DFT results

Calculations on ordered In2STe1.5Se0.5 (No. 1) with HSE06 yield a calculated min. direct gap of 1.889 eV.